formula  space group  system  theory  remark  smallest-magnitude principal value of the ¹¹⁵In hyperfine tensor [MHz]  indium-115 hyperfine tensor eigenvalue with the second-largest absolute value [MHz]  A(¹¹⁵In) principal value (largest in magnitude) [MHz]
InGaZnO4  P2/m  In vacancy (VIn), Ga and Zn ordered in rows, charge -1, spin 1, on the In site with 6 O at a mean 2.19 Å, about C2h symmetry, nucleus: In with 6 O at 2.09 to 2.26 Å, 2.23 Å from the atom with the most spin, mean of 4 alike  HSE06  this charge is never the stable one; the isotropic part lacks core polarization  -38.3  -38.7  -41.7
cubic In2O3  -  substitutional Al impurity at the In site (AlIn), charge +1, spin 1/2, on the In site with 6 O at a mean 2.19 Å, about C2 symmetry, nucleus: In with 6 O at 2.13 to 2.25 Å, 4.21 Å from the atom with the most spin, mean of 2 alike  HSE06  the isotropic part lacks core polarization  -7.94  -8.67  -8.78